DFT results

| formula | symmetry | case | functional | result |
|---|---|---|---|---|
| trigonal Al3PAs2 | P3m1 | under uniaxial strain of -3% in the [11-20] direction | PBE | ΔE vs. the undeformed cell 7.466 meV atom⁻¹; σ_uniaxial (tensile > 0) -3.539 GPa |
| cubic ordered Hf0.75Zr0.25O2 | Pm-3m | - | PBEsol | average electron effective mass 0.84 m₀ |